Simulation summary

| crystal | space group | system | functional | remark | result |
|---|---|---|---|---|---|
| Al₂Sc | Fd-3m | unsupported (110) film with a thickness of 1.16 nm, made, 9-layer slab, Al-terminated on both sides | PBEsol on rescaled r2SCAN geometries | this method missed its lab check on elements' work functions | work function 4.37 eV |
| gaseous SnMe3Et | - | name: ethyltrimethyltin | binary-encounter-Bethe (BEB) theory on G0W0 levels//ωB97X-D3(BJ) | not checked against measurements | total electron impact ionisation cross-section at 10 eV 0.0712 Å²; total electron impact ionisation cross-section at 12 eV 0.982 Å²; total electron impact ionisation cross-section at 15 eV 3.13 Å²; total electron impact ionisation cross-section at 20 eV 8.14 Å²; total electron impact ionisation cross-section at 30 eV 14.9 Å²; total electron impact ionisation cross-section at 50 eV 19.8 Å² |
| gold dialuminide | Fm-3m | suspended 1.16 nm diameter [110]-oriented nanowire, Al₁₆Au₉ per period, 25 atoms in total | PBEsol on rescaled r2SCAN geometries | this method missed its lab check on elements' work functions | work function 4.31 eV |
| amorphous In-Zn-O with In:Zn = 1:1 | - | O atom (bonded to 4 In at 2.11 to 2.27 Å), quenched, defect-free, sample ID 7 | LAK on r2SCAN geometries | such values missed their lab check; a learned potential made the glass; the sign means little, as η is near 1 | ¹⁷O C_Q 1.47 MHz |
| low-cristobalite SiO₂(101) (single-silanol coverage: 4.9 nm⁻²) | - | band of the bend of OH bonded to Mo (mixed with the torsion of OH bonded to Mo; the lower in wavenumber of 2 such; one mode per cell) at the reacting site after the step O-MoCl3(OH)* + H2O → O-MoCl2(OH)2* + HCl (earlier: MoCl5 binds at O-H and loses Cl as HCl, then H2O replaces the grafted group's Cl with OH, releasing HCl), lateral cell size 1.6 nm² | rev-vdW-DF2 | such values missed their lab check in r2SCAN+rVV10; the product may have lower forms | ν̃_harm 724 cm⁻¹ |
| Ru(acac)2(CO)2 adsorbed on Ru(10-15) precovered with 5.9 O per nm² | - | 1.69 nm² cell, acac: acetylacetonate | r2SCAN+rVV10//rev-vdW-DF2 | the same calculation in rev-vdW-DF2 missed its lab check on clean surfaces; the layer rearranges into a higher form than its reference, and a lower one may exist; an adsorbed state may be short-lived; the search may have missed a lower arrangement of the layer | change in adsorbate binding energy from the clean surface (positive = weakened, negative = strengthened) 1.67 eV |
| vacant Ga site near the interface of pseudomorphic Al₀.₅Ga₀.₅N on GaN(0001) | - | GaN side of interface 1, the Ga-face (0001) of GaN facing Al₀.₅Ga₀.₅N, 6.2 Å in, 4 N neighbours | HSE06 hybrid DFT | one site in one model; this method missed its lab check | defect transition level (0/-1) above E_V of GaN 1.38 eV; E_C − E_t (0/-1, GaN) 1.83 eV; defect transition level (0/-1) above E_V of Al₀.₅Ga₀.₅N 1.86 eV; E_C − E_t (0/-1, Al₀.₅Ga₀.₅N) 2.29 eV; defect transition level (-1/-2) above E_V of GaN 1.82 eV; E_C − E_t (-1/-2, GaN) 1.39 eV |
| ordered Hf₀.₅Zr₀.₅O₂ | Pc | pair made of a W-for-Hf substitution and an Al-for-Zr substitution, polar orthorhombic phase, Hf and Zr in alternate (001) planes, charge -3, spin 1, about C1 symmetry, nucleus: Al with 6 O at 1.83 to 2.09 Å, part of the defect, 3.66 Å from the atom with the most spin | DD-PBE0 on HSE06 geometries | the isotropic part lacks core polarization | a_iso(²⁷Al) 13.8 MHz; ²⁷Al anisotropic hyperfine constant b (A∥ = a + 2b) 0.88 MHz |
| reaction AlH2(dmap)* → AlH(dmap)* + H* on Al/Cu-terminated η2-CuAl(001) (axes b < c < a) | - | dmap: 1-dimethylamino-2-propoxide | optB88-vdW//rev-vdW-DF2 | this method puts whole depositions too far uphill | energy of reaction with all species adsorbed separately 0.19 eV |
| gas-phase ligand exchange Rh(EtCp)(CO)2 + AlH3 → RhH(CO)2 + AlH2(EtCp) | - | - | PW6B95-D3(BJ)//ωB97X-D3(BJ) | not checked against measurements | enthalpy of the singlet transition state for step 1 of 2 relative to the separated reactants at 298 K 6.3 kJ/mol |
| trinickel aluminide | Pm-3m | I interstitial migration, stable configuration: substitutional I on the Al sublattice plus the ejected Al atom | r2SCAN+rVV10 on rescaled r2SCAN geometries | not checked against measurements; run without spin, though r2SCAN would give the crystal moments; the lowest interstitial has a host atom off its site, which may take a high barrier to reach; in the undisturbed crystal it would dissolve less, bind to vacancies much more strongly and perhaps move faster; the small cell strains the interstitial, raising its energy; the small cell strains the saddle, raising its energy; reaching this path from the most stable site may cost more | migration energy for three-dimensional diffusion excluding zero-point energy 1.35 eV; activation energy for three-dimensional migration including r2SCAN zero-point energy 1.34 eV |
| C on N's site with added H near the interface of Al2O3 on GaN(0001) | - | 1.5 Å into the GaN from interface 1, the Ga face, (0001), of GaN against Al2O3 | TASK | one site in one model; one charge is only metastable; includes a wider rearrangement of the stack; its depth differs with its charge; the same calculation in HSE06 missed its lab check | defect transition level (+4/0) above E_V of GaN -0.29 eV; defect transition level (+2/+1) above E_V of GaN -1.70 eV |
| bare Rh(111) | - | intact adsorbed SiH2, coverage 1.01 per nm² | r2SCAN on r2SCAN+rVV10 geometries | partly dissociated, with a bond stretched by over 18%; at best metastable, as a reacted form is lower | work function of the adsorbate-covered surface 5.04 eV |
| O vacancy with added H near the interface of monoclinic HfO₂(001) on amorphous SiO₂ | - | 1.5 Å from interface 1, on the monoclinic HfO₂ side | HISS | one site in one model; the passivant doesn't stay bonded at the defect; the defect moves or rebonds away from this site; its depth differs with its charge; the same calculation in HSE06 missed its lab check | trap energy above the monoclinic HfO₂ valence band, +3/+1 transition 3.70 eV |
| lone Ti ad-atom on Mo(211) | - | - | r2SCAN+rVV10 | this method missed its lab check on metal adatoms; the slab's magnetism may be an artefact | E_ads (vs. isolated atom, negative = bound) -5.146 eV |
| a-InGaZnO (In:Ga:Zn = 5:1:3) | - | O atom (bonded to 2 In and 2 Zn; 3.58 Å from the defect) at interstitial H (charge -1; as a hydroxyl; nearest metals In at 2.5 Å, In at 2.5 Å, Zn at 2.5 Å, In at 2.6 Å and In at 2.7 Å) | LAK on r2SCAN geometries | such values missed their lab check; a learned potential made the glass; it may ionize in a larger cell; metals trap two of the electrons, and in HSE06 such forms are almost never as stable as charge +1; includes a lasting rearrangement of the glass | ¹⁷O C_Q 2.75 MHz |
| adsorbed cyclo-CH₂CH₂CH₂CH₂CH₂ on the (100) surface of iridium | - | - | r2SCAN+rVV10//rev-vdW-DF2 | the same calculation in rev-vdW-DF2 missed its lab check | E_ads (negative if bound) -0.86 eV; formation energy relative to CH₄(g) and H₂(g) 3.07 eV |
| a single Co adatom at a close-packed step of Ta(110) | - | - | GGA-PBEsol | the same calculation in r2SCAN+rVV10 missed its lab check on barriers; functionals disagree on its spin | activation energy for adatom hopping on the upper terrace 0.569 eV; hop barrier for an adatom attached at the step's foot, moving along the step 0.540 eV; step-descent barrier by hopping, from the upper step edge 1.474 eV; excess energy of the hop-down transition state over the terrace-hop transition state 0.908 eV; step-descent barrier by exchange, from the upper step edge 0.596 eV; step-edge (Ehrlich–Schwoebel) barrier for interlayer exchange, descent saddle minus terrace saddle 0.030 eV |
| dissociation of adsorbed SiHCH₃ into adsorbed SiCH₃ and H on Si/Ti-terminated C54 TiSi₂(131) (a < b < c setting) | - | - | rev-vdW-DF2 | not checked against measurements | energy of reaction with all species adsorbed separately 0.08 eV |
| monoclinic zirconium(IV) oxide | - | pair made of a N-for-O substitution and a Ga-for-Zr substitution, charge +3, spin 1/2, on the O site with 3 Zr at a mean 2.09 Å, about C1 symmetry, nucleus: O with 1 N at 1.35 Å and 2 Zr at 2.19 to 2.31 Å, 1.35 Å from the atom with the most spin | HSE06 hybrid DFT | - | ¹⁷O HFC principal value A_ii (lowest in magnitude) 9.17 MHz; ¹⁷O principal hyperfine coupling constant (middle by magnitude) 11.6 MHz; oxygen-17 hyperfine interaction tensor eigenvalue farthest from zero -55.9 MHz; core spin-polarisation contribution to A_iso(¹⁷O) 15.7 MHz |
| bimolecular gas-phase insertion step SiF₂ + SiF₄ → SiF₃SiF₃ | - | - | ωB97M-V//ωB97X-D3(BJ) | - | molar reaction enthalpy Δ_rH at T = 298 K -98.1 kJ/mol; free enthalpy of reaction Δ_rG at 100 °C and 1 bar -39.1 kJ/mol; free enthalpy of reaction Δ_rG at 200 °C and 1 bar -22.7 kJ/mol; free enthalpy of reaction Δ_rG at 300 °C and 1 bar -6.4 kJ/mol; free enthalpy of reaction Δ_rG at 400 °C and 1 bar 9.8 kJ/mol |
| an extra La atom in porous organosilicate glass (SiCOH) with two methyl groups to three Si | - | charge 0, mean over cells' lowest sites | r2SCAN meta-GGA | this method missed its lab check; the glass is a bond-switching model | nearest-neighbour distance from La 2.19 Å |
| bixbyite In2O3 | Ia-3 | Mg on In's site next to Mg on In's site, charge -1, spin 1/2, on the In site with 6 O at a mean 2.18 Å and the In site with 6 O at a mean 2.19 Å, about C1 symmetry | DD-PBE0 on HSE06 geometries | this charge is never the stable one | sum of In atomic spin populations -0.01 electrons; sum of Mg atomic spin populations -0.01 electrons; sum of O atomic spin populations 1.02 electrons |
| gas-phase protolysis NiCp2 + PH3 → Ni(PH2)Cp + CpH | - | - | PW6B95-D3(BJ)//ωB97X-D3(BJ) | the same calculation in ωB97M-V missed its lab check on activation energies | ΔH‡(298 K) relative to separated reactants on the triplet surface 131.8 kJ/mol |